OH-terminated amorphous HfO2 (6.7 OH nm⁻²), reaction O-H* + HfCp(OMe)3 → O-Hf(OMe)3* + CpH (HfCp(OMe)3 = (cyclopentadienyl)trimethoxohafnium) at a full inhibitor layer of butanethiol (bound by BuSH + OH* → C4H9S* + H2O; 3.3 per nm²), less one molecule per cell,, lateral cell area: 1.19 nm²; optB88-vdW//r²SCAN+rVV10 (remark: not checked against measurements; one patch of a glass that a learned potential made); TS energy relative to separated reactants -0.40 eV; surface reaction barrier starting from the adsorbed state 1.22 eV; increase in TS energy caused by the inhibitor, relative to the uninhibited surface, each at its best site 1.23 eV; reaction energy from the separated reactants to the adsorbed products -1.24 eV; ΔEr for non-interacting reactants going to non-interacting products -0.81 eV
bare TiN(100) surface, reaction C2H5S2* → C2H4S + S* + H* at a full inhibitor layer of 1,2-ethanedithiol (bound by ethanedithiol → C2H5S2* + ½ H2; 3.4 per nm²), lateral cell area: 1.78 nm²; RPBE//r²SCAN+rVV10 (remark: r2SCAN+rVV10 missed its lab check on layers' densities and losses); ΔE‡ 2.48 eV; E_rxn, adsorbed final state 1.66 eV; reaction energy after desorption of the gaseous product 1.34 eV; by-product desorption energy -0.32 eV
bare tungsten(110), reaction Hf(NMe2)4 → C8H23HfN4* + H* (by C-H scission; Hf(NMe2)4 = tetrakis(dimethylamido)hafnium) at a full inhibitor layer of phenylphosphonic acid (bound by PhPO3H2 → PC6H6O3* + ½ H2; 2.0 per nm²), lateral cell area: 1.48 nm²; r²SCAN+rVV10 (remark: not checked against measurements; an unconfirmed saddle; other bonds change too; the true top may be higher); TS energy relative to separated reactants -1.10 eV; increase in TS energy caused by the inhibitor, relative to the uninhibited surface, each at its best site 2.52 eV
dried non-crystalline SiO2 featuring exposed, strained Si sites and free OH groups at an areal density of 1.4 nm⁻², reaction Ru(EtCp)2 → RuC14H17* + H* (Ru(EtCp)2 = bis(ethylcyclopentadienyl)ruthenium) at a full inhibitor layer of aniline (bound by aniline → C6H6N* + H*; 1.4 per nm²), surface cell area 1.45 nm², p = 10 Pa; transition-state theory on ωB97M-V//r²SCAN+rVV10 (remark: not checked against measurements; one patch of a glass that a learned potential made; the product can fall back, so it assumes a further step that takes 1 s; the slab has a lower form; with estimated vibrations); log10(net TOF / s⁻¹) at 150 °C, without competing reactions -23.1; log10(net TOF / s⁻¹) at 250 °C, without competing reactions -20.1; log10(net TOF / s⁻¹) at 350 °C, without competing reactions -19.5